DFT results

Crystal	Case	Functional	Remark	Result
amorphous phase of In-Ga-Zn-O with 2:3:1 cation stoichiometry	O atom (of a hydroxyl; neighbours In at 2.14 Å (which has 5 O), In at 2.37 Å (6 O), In at 2.43 Å (5 O); H at 0.986 Å; 0.99 Å from the defect) at interstitial H (charge +1; as a hydroxyl; nearest metals In at 2.5 Å, In at 2.6 Å, In at 2.8 Å, In at 2.9 Å and Ga at 3.1 Å), 1 eV broadening, energy scale calibrated to ZnO's measured peak	LAK with a full core hole on r2SCAN geometries	such values missed their lab check; a learned potential made the glass	O K-edge onset energy (σ = 0.25 Mb) 533.31 eV; O K-edge absorption centroid position in the 528–548 eV window 538.87 eV; oxygen K-edge absorption peak energy (1st of 2 peaks) 536.9 eV; O K-edge XAS peak position (peak 2 of 2) 540.8 eV
amorphous gallium-zinc oxide (5:1 Ga:Zn)	O atom (bonded to 3 Ga; 2.39 Å from the defect) at an O vacancy holding two H (charge 0; as two H on metals; the missing O was bonded to 3 Ga; nearest metals Ga at 1.7 Å, Ga at 1.9 Å, Ga at 2.1 Å, Zn at 2.9 Å and Ga at 3.0 Å)	r2SCAN	such values missed their lab check; a learned potential made the glass	C_Q(¹⁷O) 4.57 MHz; EFG asymmetry parameter η 0.43